Calculated properties

calcium aluminum silicide CaAlSi (P6_3/mmc) / r2SCAN meta-GGA / 3d-projected local density of states at the Fermi level per eV per calcium atom: 0.49 / 3p-projected local density of states at the Fermi level per eV per aluminum atom: 0.27 / 3p-projected local density of states at the Fermi level per eV per silicon atom: 0.15
Zr-Pd-Pt compound ZrPd6Pt2 (C2/m) / r2SCAN meta-GGA / 4d-projected local density of states at the Fermi level per eV per zirconium atom: 0.20 / 4d-projected local density of states at the Fermi level per eV per palladium atom: 0.92 / 5d-projected local density of states at the Fermi level per eV per platinum atom: 0.91
scandium titanium carbide Sc5TiC4 (C2/m) / r2SCAN meta-GGA / 3d-projected local density of states at the Fermi level per eV per scandium atom: 0.22 / 3d-projected local density of states at the Fermi level per eV per titanium atom: 0.35 / 2p-projected local density of states at the Fermi level per eV per carbon atom: 0.074
strontium nickel germanide Sr2Ni9Ge (Cmmm) / r2SCAN meta-GGA / 4d-projected local density of states at the Fermi level per eV per strontium atom: 0.18 / 3d-projected local density of states at the Fermi level per eV per nickel atom: 0.79 / 4s-projected local density of states at the Fermi level per eV per germanium atom: 0.022 / 4p-projected local density of states at the Fermi level per eV per germanium atom: 0.40
palladium telluride Pd3Te4 (C2/m) / r2SCAN meta-GGA / 4d-projected local density of states at the Fermi level per eV per palladium atom: 0.28 / 5s-projected local density of states at the Fermi level per eV per tellurium atom: 0.034 / 5p-projected local density of states at the Fermi level per eV per tellurium atom: 0.49
Sr2Mg3Zn4 (Cmce) / r2SCAN meta-GGA / 4d-projected local density of states at the Fermi level per eV per strontium atom: 0.80 / 3d-projected local density of states at the Fermi level per eV per zinc atom: 0.005
Ta-Nb-Ru compound Ta6NbRu5 (Immm) / r2SCAN meta-GGA / 5d-projected local density of states at the Fermi level per eV per tantalum atom: 0.67 / 4d-projected local density of states at the Fermi level per eV per niobium atom: 0.25 / 4d-projected local density of states at the Fermi level per eV per ruthenium atom: 0.66
La-Pd-Zn-In compound La2Pd4Zn3In (P-4m2) / r2SCAN meta-GGA / 5d-projected local density of states at the Fermi level per eV per lanthanum atom: 0.86 / 4f-projected local density of states at the Fermi level per eV per lanthanum atom: 0.10 / 4d-projected local density of states at the Fermi level per eV per palladium atom: 0.18 / 3d-projected local density of states at the Fermi level per eV per zinc atom: 0.009 / 5s-projected local density of states at the Fermi level per eV per indium atom: 0.080 / 5p-projected local density of states at the Fermi level per eV per indium atom: 0.69
titanium vanadium carbide Ti5VC5 (C2/m) / r2SCAN meta-GGA / 3d-projected local density of states at the Fermi level per eV per titanium atom: 0.57 / 3d-projected local density of states at the Fermi level per eV per vanadium atom: 0.49 / 2p-projected local density of states at the Fermi level per eV per carbon atom: 0.11
Nb-Mo-Fe compound Nb3Mo2Fe (Cmmm) / r2SCAN meta-GGA / 4d-projected local density of states at the Fermi level per eV per niobium atom: 0.46 / 4d-projected local density of states at the Fermi level per eV per molybdenum atom: 0.52 / 3d-projected local density of states at the Fermi level per eV per iron atom: 0.66
Sc-Ti-Ga compound ScTi5Ga3 (P6_3/mcm) / r2SCAN meta-GGA / 3d-projected local density of states at the Fermi level per eV per scandium atom: 0.59 / 3d-projected local density of states at the Fermi level per eV per titanium atom: 1.09 / 4s-projected local density of states at the Fermi level per eV per gallium atom: 0.012 / 4p-projected local density of states at the Fermi level per eV per gallium atom: 0.12
calcium palladium germanide Ca6PdGe2 (P-62m) / r2SCAN meta-GGA / 3d-projected local density of states at the Fermi level per eV per calcium atom: 0.50 / 4d-projected local density of states at the Fermi level per eV per palladium atom: 0.024 / 4s-projected local density of states at the Fermi level per eV per germanium atom: 0.013 / 4p-projected local density of states at the Fermi level per eV per germanium atom: 1.23